Computed values

According to MACE-MPA-0 (machine-learned potential), MgTaPt2 (P4/mmm) has a formation energy of -0.77 eV/atom.